Calculated properties

## rutile SnO2 in P42/mnm, N on O's site, charge +3, spin 1, about C1 symmetry, nucleus: O with 3 Sn at 2.06 to 2.15 Å, 2.7 Å from the atom with the most spin
DD-PBE0 on HSE06 geometries results
remark: this charge is never the stable one
isotropic ¹⁷O hyperfine coupling a: -8.76 MHz
axial ¹⁷O hyperfine coupling b (A∥ = a + 2b): -4.41 MHz
quadrupole coupling eQVzz/h of ¹⁷O: 6.76 MHz
net spin on the atom (in its Voronoi cell): 0.051 electrons

## low quartz (silica), point defect P_O, charge 0, spin 1/2, about C1 symmetry, nucleus: O with 2 Si at 1.61 to 1.62 Å, 3.01 Å from the atom with the most spin
r2SCAN on HSE06 geometries results
remark: in a test radical the isotropic part was over 25% off the all-electron value
isotropic ¹⁷O hyperfine coupling a: -9.07 MHz
axial ¹⁷O hyperfine coupling b (A∥ = a + 2b): -3.65 MHz

## ordered Hf0.5Zr0.5O2 in Pc, nearest-neighbor H_i–F_O pair, polar orthorhombic phase, Hf and Zr in alternate (001) planes, charge +1, spin 1/2, on the O site with 1 Hf and 2 Zr at a mean 2.11 Å, about C1 symmetry, nucleus: O with 2 Hf at 2.14 to 2.18 Å and 2 Zr at 2.14 to 2.18 Å, 2.18 Å from the atom with the most spin
DD-PBE0 on HSE06 geometries results
remark: this charge is never the stable one
isotropic ¹⁷O hyperfine coupling a: -2.96 MHz
axial ¹⁷O hyperfine coupling b (A∥ = a + 2b): -6.73 MHz
quadrupole coupling eQVzz/h of ¹⁷O: -0.80 MHz
net spin on the atom (in its Voronoi cell): 0.081 electrons

## monoclinic zirconia in P2_1/c, point defect V_O, charge +1, spin 1/2, on the O site with 3 Zr at a mean 2.09 Å, about C1 symmetry, nucleus: O with 3 Zr at 2.04 to 2.19 Å, 3.78 Å from the atom with the most spin
PBEsol on HSE06 geometries results
isotropic ¹⁷O hyperfine coupling a: -4.85 MHz
axial ¹⁷O hyperfine coupling b (A∥ = a + 2b): -1.11 MHz
quadrupole coupling eQVzz/h of ¹⁷O: 0.78 MHz
net spin on the atom (in its Voronoi cell): 0.031 electrons

## hafnium oxide in Pca2_1, point defect C_O, charge -1, spin 1/2, on the O site with 4 Hf at a mean 2.18 Å, about C1 symmetry, nucleus: O with 3 Hf at 2.09 to 2.12 Å, 4.26 Å from the atom with the most spin
DFT-HSE06 results
remark: the electron may be partly the host's own
isotropic ¹⁷O hyperfine coupling a: -9.90 MHz
axial ¹⁷O hyperfine coupling b (A∥ = a + 2b): -2.67 MHz
quadrupole coupling eQVzz/h of ¹⁷O: 1.88 MHz
field-gradient asymmetry η: 0.59
net spin on the atom (in its Voronoi cell): 0.015 electrons
net s spin on the atom (in its PAW sphere): 0.001 electrons

## zirconium silicate in I4_1/amd, point defect V_Zr, charge -3, spin 1/2, about Cs symmetry, nucleus: O with 1 Si at 1.61 Å and 2 Zr at 2.15 to 2.30 Å, 2.73 Å from the atom with the most spin, mean of 2 alike
PBEsol on HSE06 geometries results
remark: this charge is never the stable one; the state is in doubt
isotropic ¹⁷O hyperfine coupling a: -0.12 MHz
axial ¹⁷O hyperfine coupling b (A∥ = a + 2b): -5.79 MHz
quadrupole coupling eQVzz/h of ¹⁷O: -2.19 MHz
net spin on the atom (in its Voronoi cell): 0.034 electrons

## IGZO in P2/m, nearest-neighbor V_Ga–W_In pair, Ga and Zn ordered in rows, charge +2, spin 1, on the In site with 6 O at a mean 2.19 Å, about C1 symmetry, nucleus: O with 2 Zn at 1.96 to 1.97 Å and 1 Ga at 2.16 Å, with the most spin
DFT-HSE06 results
isotropic ¹⁷O hyperfine coupling a: -24.6 MHz
axial ¹⁷O hyperfine coupling b (A∥ = a + 2b): -64.6 MHz
quadrupole coupling eQVzz/h of ¹⁷O: -14.6 MHz
field-gradient asymmetry η: 0.10
net spin on the atom (in its Voronoi cell): 0.888 electrons
net s spin on the atom (in its PAW sphere): 0.013 electrons

## alpha-Al2O3 in R-3c, vacancy of Al, charge +3, spin 2, about C1 symmetry, nucleus: O with 1 O at 1.49 Å and 2 Al at 2.08 to 2.15 Å, 2.67 Å from the atom with the most spin
DD-PBE0 on HSE06 geometries results
remark: a lower, rearranged state exists; the state is in doubt; the ground state is unsure
isotropic ¹⁷O hyperfine coupling a: -4.87 MHz
axial ¹⁷O hyperfine coupling b (A∥ = a + 2b): 1.42 MHz
quadrupole coupling eQVzz/h of ¹⁷O: -21.1 MHz
net spin on the atom (in its Voronoi cell): 0.059 electrons

## cubic Y2O3 in Ia-3, vacancy of O, charge -1, spin 1/2, about C1 symmetry, nucleus: O with 4 Y at 2.21 to 2.29 Å, 4.54 Å from the atom with the most spin
r2SCAN on HSE06 geometries results
remark: in a test radical the isotropic part was over 25% off the all-electron value
isotropic ¹⁷O hyperfine coupling a: -11.6 MHz
axial ¹⁷O hyperfine coupling b (A∥ = a + 2b): -2.81 MHz

## wurtzite zinc oxide, nearest-neighbor V_Zn–Si_Zn pair, charge +2, spin 1, about Cs symmetry, nucleus: O with 3 Zn at 1.88 to 1.92 Å, 3.44 Å from the atom with the most spin
DFT-HSE06 results
isotropic ¹⁷O hyperfine coupling a: -4.65 MHz
axial ¹⁷O hyperfine coupling b (A∥ = a + 2b): -3.31 MHz
quadrupole coupling eQVzz/h of ¹⁷O: 2.67 MHz
field-gradient asymmetry η: 0.01
net spin on the atom (in its Voronoi cell): 0.042 electrons
net s spin on the atom (in its PAW sphere): 0.001 electrons

## HfSiO4 in I41/amd, N on O's site next to interstitial H, charge -1, spin 1/2, about C1 symmetry, nucleus: O with 1 Si at 1.61 Å and 2 Hf at 2.21 Å, 2.21 Å from the atom with the most spin
DD-PBE0 on HSE06 geometries results
remark: this charge is never the stable one
isotropic ¹⁷O hyperfine coupling a: 6.29 MHz
axial ¹⁷O hyperfine coupling b (A∥ = a + 2b): -1.75 MHz
quadrupole coupling eQVzz/h of ¹⁷O: -2.60 MHz
net spin on the atom (in its Voronoi cell): 0.044 electrons

## rutile germanium dioxide in P4_2/mnm, point defect N_O, charge +2, spin 1/2, about C1 symmetry, nucleus: O with 3 Ge at 1.84 to 1.90 Å, 2.47 Å from the atom with the most spin
DD-PBE0 on HSE06 geometries results
remark: this charge is never the stable one
isotropic ¹⁷O hyperfine coupling a: 0.43 MHz
axial ¹⁷O hyperfine coupling b (A∥ = a + 2b): -2.71 MHz
quadrupole coupling eQVzz/h of ¹⁷O: 7.73 MHz
net spin on the atom (in its Voronoi cell): 0.014 electrons

## disilicon dinitride oxide in Cmc2_1, nearest-neighbor V_O–B_Si pair, charge 0, spin 1/2, about C1 symmetry, nucleus: O with 2 Si at 1.62 Å, 4.21 Å from the atom with the most spin
PBEsol on HSE06 geometries results
isotropic ¹⁷O hyperfine coupling a: -3.67 MHz
axial ¹⁷O hyperfine coupling b (A∥ = a + 2b): -0.84 MHz
quadrupole coupling eQVzz/h of ¹⁷O: -5.05 MHz
net spin on the atom (in its Voronoi cell): 0.006 electrons

## hexagonal lanthanum oxide, point defect Al_La, charge +1, spin 1/2, about Cs symmetry, nucleus: O with 4 La at 2.38 to 2.44 Å, 2.96 Å from the atom with the most spin, mean of 2 alike
DFT-HSE06 results
isotropic ¹⁷O hyperfine coupling a: -2.12 MHz
axial ¹⁷O hyperfine coupling b (A∥ = a + 2b): -3.34 MHz
quadrupole coupling eQVzz/h of ¹⁷O: -0.57 MHz
field-gradient asymmetry η: 0.19
net spin on the atom (in its Voronoi cell): 0.017 electrons
net p spin on the atom (in its PAW sphere): 0.017 electrons

## tetragonal SrTiO3 in I4/mcm, vacancy of Sr next to interstitial H, charge 0, spin 1/2, about C1 symmetry, nucleus: O with 2 Ti at 1.88 to 1.98 Å and 3 Sr at 2.70 to 2.78 Å, 2.76 Å from the atom with the most spin
DFT-HSE06 results
remark: this charge is never the stable one; some of the distortion may be the host's own
isotropic ¹⁷O hyperfine coupling a: -6.65 MHz
axial ¹⁷O hyperfine coupling b (A∥ = a + 2b): -6.81 MHz
net spin on the atom (in its Voronoi cell): 0.038 electrons
net s spin on the atom (in its PAW sphere): 0.001 electrons
net p spin on the atom (in its PAW sphere): 0.035 electrons

## magnesium oxide in Fm-3m, point defect P_O, charge +1, spin 1, about D3d symmetry, nucleus: O with 6 Mg at 2.10 to 2.16 Å, 2.96 Å from the atom with the most spin, mean of 6 alike
PBEsol on HSE06 geometries results
isotropic ¹⁷O hyperfine coupling a: -9.91 MHz
axial ¹⁷O hyperfine coupling b (A∥ = a + 2b): -6.75 MHz
quadrupole coupling eQVzz/h of ¹⁷O: 0.96 MHz
net spin on the atom (in its Voronoi cell): 0.086 electrons

## β-gallium oxide, nearest-neighbor V_O–N_O pair, charge 0, spin 1/2, on the O site with 3 Ga at a mean 1.91 Å and the O site with 4 Ga at a mean 2.01 Å, about Cs symmetry, nucleus: O with 4 Ga at 1.88 to 2.07 Å, 1.88 Å from the atom with the most spin
DFT-HSE06 results
remark: this charge is never the stable one
isotropic ¹⁷O hyperfine coupling a: -39.0 MHz
axial ¹⁷O hyperfine coupling b (A∥ = a + 2b): -7.08 MHz
quadrupole coupling eQVzz/h of ¹⁷O: -2.41 MHz
field-gradient asymmetry η: 0.06
net spin on the atom (in its Voronoi cell): 0.043 electrons
net s spin on the atom (in its PAW sphere): 0.005 electrons

## bixbyite indium oxide in Ia-3, point defect Mg_In, charge +1, spin 1, on the In site with 6 O at a mean 2.19 Å, about C1 symmetry, nucleus: O with 1 Mg at 2.20 Å and 2 In at 2.20 to 2.30 Å, with the most spin
r2SCAN on HSE06 geometries results
remark: a lower, rearranged state exists; in a test radical the isotropic part was over 25% off the all-electron value
isotropic ¹⁷O hyperfine coupling a: -40.2 MHz
axial ¹⁷O hyperfine coupling b (A∥ = a + 2b): -51.0 MHz

## 4H-SiC in P63mc, P on Si's site next to interstitial O, 4H polytype, charge 0, spin 1/2, on the hexagonal site of Si, about Cs symmetry, nucleus: O with 1 C at 1.41 Å and 1 P at 1.59 Å, part of the defect, 1.59 Å from the atom with the most spin
PBEsol on HSE06 geometries results
remark: this charge is never the stable one
isotropic ¹⁷O hyperfine coupling a: -63.6 MHz
axial ¹⁷O hyperfine coupling b (A∥ = a + 2b): -1.22 MHz
quadrupole coupling eQVzz/h of ¹⁷O: -9.26 MHz
net spin on the atom (in its Voronoi cell): 0.016 electrons